Computed values

Within HSE06 on r²SCAN geometries, 4H-SiC (P63mc) doped with 7.6×10²⁰ cm⁻³ O (1.56% of the Si sublattice) (dopants neutral and periodically repeated, site with 4 C nearest neighbours (hexagonal), cell held at the undoped r2SCAN lattice, Wyckoff site symmetry m, SOC off) (remark: not checked against measurements; another form is close in energy, and other methods may prefer it; other states lie between the host-like edges) is found to have a theoretical doping-induced band gap change between the host-like band edges of 0.015 eV and a theoretical HOMO–LUMO gap of the doped supercell over the sampled k-points of 1.578 eV.
Within HSE06 on r²SCAN geometries, AlP (space group F-43m) doped with 3.8×10²⁰ cm⁻³ Se occupying 1.56% of the P sublattice (regularly spaced neutral dopants, constrained to the pristine r2SCAN cell, no SO coupling) (remark: this method missed its lab check) is found to have a theoretical doping-induced band gap change between the host-like band edges of -0.023 eV.
Within r2SCAN, 3C-SiC (F-43m) with S on 1.56% of the Si sites (7.6×10²⁰ cm⁻³) (periodic array of neutral dopants, at the undoped r2SCAN lattice, site symmetry -43m, no spin-orbit coupling) (remark: the same calculation in HSE06 missed its lab check; another form is close in energy, and other methods may prefer it) is found to have a theoretical doping-induced band gap change between the host-like band edges of -0.070 eV.
CdTe (space group F-43m) doped with 9.0×10²⁰ cm⁻³ Sb occupying 6.25% of the Te sublattice (periodic dopant array, charge state q = 0, cell fixed to the undoped r2SCAN+rVV10 lattice, no SOC) was studied in HSE06 on r²SCAN geometries (remark: this method missed its lab check), where its theoretical doping-induced band gap change between the host-like band edges equals -0.140 eV.
2H-WSe2 (space group P63/mmc) with Re replacing 2% of the W atoms (3.2×10²⁰ cm⁻³) (bulk van der Waals crystal, ordered neutral dopants, lattice fixed at undoped-host r2SCAN+rVV10 values, mm2 (C2v) site, without spin-orbit coupling) was studied in r²SCAN on r²SCAN+rVV10 geometries (remark: not checked against measurements; another form is close in energy, and other methods may prefer it; other states lie between the host-like edges), where its theoretical doping-induced band gap change between the host-like band edges equals 0.012 eV.
2H-MoS2 (space group P63/mmc) with As replacing 1.56% of the S atoms (5.8×10²⁰ cm⁻³) (bulk layered compound, periodic impurities in the neutral charge state, lattice vectors from r2SCAN+rVV10 before doping, SOC off) was studied in TASK on r²SCAN+rVV10 geometries (remark: the same calculation in HSE06 missed its lab check; the band edge that is followed isn't the host's outermost in this method), where its theoretical doping-induced band gap change between the host-like band edges equals -0.052 eV.
InAlP2 (P-4m2) with Sn on 3.12% of the In sites (3.4×10²⁰ cm⁻³) (ordered alloy, periodic array of neutral dopants, at the undoped r2SCAN lattice, no spin-orbit coupling) was studied in r2SCAN (remark: not checked against measurements; its carriers are neither clearly free nor bound), where its theoretical doping-induced band gap change between the host-like band edges equals -0.024 eV.
Within TASK on r²SCAN geometries, GaSb (space group F-43m) doped with 2.7×10²⁰ cm⁻³ Se occupying 1.56% of the Sb sublattice (periodic dopant array, charge state q = 0, cell fixed to the undoped r2SCAN+rVV10 lattice, no SOC) (remark: the same calculation in HSE06 missed its lab check) is found to have a theoretical doping-induced band gap change between the host-like band edges of -0.208 eV.
Within HSE06 on r²SCAN geometries, Ce-doped MgZnO2 (Pmc2₁), 12.5% Ce_Zn, 2.6×10²¹ cm⁻³ (ordered alloy supercell, periodic charge-neutral doping, pristine r2SCAN lattice constants, SOC not included) (remark: this method missed its lab check) is found to have a theoretical doping-induced band gap change between the host-like band edges of -0.034 eV.
Within TASK on r²SCAN geometries, GaSb (space group F-43m) doped with 5.5×10²⁰ cm⁻³ In occupying 3.12% of the Ga sublattice (periodic dopant array, charge state q = 0, cell fixed to the undoped r2SCAN+rVV10 lattice, no SOC) (remark: the same calculation in HSE06 missed its lab check) is found to have a theoretical doping-induced band gap change between the host-like band edges of 0.020 eV.
Within LAK on r²SCAN geometries, ZnSe (space group F-43m) doped with 6.9×10²⁰ cm⁻³ N occupying 3.12% of the Se sublattice (regularly spaced neutral dopants, constrained to the pristine r2SCAN cell, no SO coupling) (remark: the same calculation in HSE06 missed its lab check) is found to have a theoretical doping-induced band gap change between the host-like band edges of -0.173 eV.
Within TASK on r²SCAN geometries, bulk BAs (F-43m) in which Mg substitutes for 3.12% of the B (N_Mg = 1.1×10²¹ cm⁻³) (regularly spaced neutral dopants, constrained to the pristine r2SCAN cell, no SO coupling) (remark: the same calculation in HSE06 missed its lab check) is found to have a theoretical doping-induced band gap change between the host-like band edges of -0.164 eV.
InAlP2 (P-4m2) with S on 1.56% of the P sites (3.4×10²⁰ cm⁻³) (ordered alloy, periodic array of neutral dopants, at the undoped r2SCAN lattice, no spin-orbit coupling) was studied in LAK on r²SCAN geometries (remark: the same calculation in HSE06 missed its lab check), where its theoretical doping-induced band gap change between the host-like band edges equals -0.017 eV.
bulk SiGe (F-43m) in which Be substitutes for 6.25% of the Si (N_Be = 1.5×10²¹ cm⁻³) (ordered alloy supercell, periodic charge-neutral doping, pristine r2SCAN lattice constants, SOC not included) was studied in LAK on r²SCAN geometries (remark: the same calculation in HSE06 missed its lab check), where its theoretical doping-induced band gap change between the host-like band edges equals -0.133 eV.
Within HSE06 on r²SCAN geometries, GaAs (F-43m) with Sb on 6.25% of the As sites (1.4×10²¹ cm⁻³) (periodic array of neutral dopants, at the undoped r2SCAN lattice, no spin-orbit coupling) (remark: this method missed its lab check) is found to have a theoretical doping-induced band gap change between the host-like band edges of 0.006 eV.
Within HSE06 on r²SCAN geometries, bulk BP (F-43m) in which Ge substitutes for 6.25% of the P (N_Ge = 2.7×10²¹ cm⁻³) (regularly spaced neutral dopants, constrained to the pristine r2SCAN cell, no SO coupling) (remark: this method missed its lab check) is found to have a theoretical doping-induced band gap change between the host-like band edges of -0.266 eV.
C-doped cubic BN (F-43m) with 6.25% of the N sites substituted (5.3×10²¹ cm⁻³) (regularly spaced neutral dopants, constrained to the pristine r2SCAN cell, no SO coupling) was studied in LAK on r²SCAN geometries (remark: the same calculation in HSE06 missed its lab check), where its theoretical doping-induced band gap change between the host-like band edges equals -0.354 eV.
α-Ga2O3 (R-3c) with In on 1.56% of the Ga sites (6.5×10²⁰ cm⁻³) (periodic array of neutral dopants, at the undoped r2SCAN lattice, no spin-orbit coupling) was studied in TASK on r²SCAN geometries (remark: the same calculation in HSE06 missed its lab check), where its theoretical doping-induced band gap change between the host-like band edges equals 0.004 eV.
Within HSE06 on r²SCAN geometries, InAs (F-43m) with Ga on 3.12% of the In sites (5.6×10²⁰ cm⁻³) (periodic array of neutral dopants, at the undoped r2SCAN+rVV10 lattice, no spin-orbit coupling) (remark: this method missed its lab check) is found to have a theoretical doping-induced band gap change between the host-like band edges of -0.025 eV.
Pb-doped Si3Ge (P-4m2, 2.08% of Si sites substituted, 7.5×10²⁰ cm⁻³) (ordered alloy host, neutral dopants in a periodic supercell, site with 2 Si and 2 Ge neighbors, lattice fixed at undoped r2SCAN values, C_2v site, without spin-orbit coupling) was studied in LAK on r²SCAN geometries (remark: the same calculation in HSE06 missed its lab check; another form is close in energy, and other methods may prefer it), where its theoretical doping-induced band gap change between the host-like band edges equals -0.058 eV.
Within LAK on r²SCAN geometries, bulk InP (F-43m) in which Hg substitutes for 6.25% of the In (N_Hg = 1.2×10²¹ cm⁻³) (periodic dopant array, charge state q = 0, cell fixed to the undoped r2SCAN+rVV10 lattice, no SOC) (remark: the same calculation in HSE06 missed its lab check) is found to have a theoretical doping-induced band gap change between the host-like band edges of -0.153 eV.
InP (space group F-43m) doped with 6.1×10²⁰ cm⁻³ Hg occupying 3.12% of the In sublattice (periodic dopant array, charge state q = 0, cell fixed to the undoped r2SCAN+rVV10 lattice, no SOC) was studied in TASK on r²SCAN geometries (remark: the same calculation in HSE06 missed its lab check), where its theoretical doping-induced band gap change between the host-like band edges equals -0.096 eV.
GaAs (space group F-43m) doped with 6.9×10²⁰ cm⁻³ Zr occupying 3.12% of the Ga sublattice (regularly spaced neutral dopants, constrained to the pristine r2SCAN cell, no SO coupling) was studied in LAK on r²SCAN geometries (remark: not checked against measurements), where its theoretical doping-induced band gap change between the host-like band edges equals 0.128 eV.
2H-WS2 (space group P63/mmc) with Cl replacing 1% of the S atoms (3.7×10²⁰ cm⁻³) (bulk layered, fixed cell of the undoped crystal (r2SCAN+rVV10), periodic neutral dopants, mirror-only m site, SOC excluded) was studied in TASK on r²SCAN+rVV10 geometries (remark: not checked against measurements; another form is close in energy, and other methods may prefer it; other states lie between the host-like edges), where its theoretical doping-induced band gap change between the host-like band edges equals -0.029 eV.